1. CaH4CdO4, neutral H vacancy (V_{H}) (site 1 of 2) in a sheet, 20-atom host supercell: PBE (remark: doubtful) electron affinity 4.54 eV
2. ScTi3N4 in Cmmm: WC DOS near E_F (about ±0.4 eV) 0.369 states/eV per atom